DFT results

When the band of the Hf-N stretch of N bonded to two C and Hf (mixed with the skeletal bend at N bonded to two C and Hf; the lower in wavenumber of 2 such; one mode per cell) at the reacting site after the step O-H* + HfCp(NMe2)3 → O-Hf(C5H5)(NMe2)2* + HNMe2 on SiO₂(101) (α-cristobalite, 4.9 single silanols/nm²) (supercell cross-section 1.6 nm²) is calculated with PBEsol (remark: the product may have lower forms), the average bond length for the stretching mode is 2.143 Å.